PBEsol + dilute-defect thermodynamics with r2SCAN vibrations gives a Ni self-interstitial (Ni_{i}) in Ni2Si (Pnma, orthorhombic) (nickel split-interstitial pair centered on an nickel lattice site, approx. ⟨001⟩-oriented) (remark: not checked against measurements) a log10 of the equilibrium concentration per lattice site at 400 °C (stoichiometric crystal) of -22.3, a log10 of the equilibrium concentration per lattice site at 400 °C (0.2 at.% excess Ni) of -20.8 and a log10 of the equilibrium concentration per lattice site at 400 °C (0.2 at.% excess Si) of -26.7.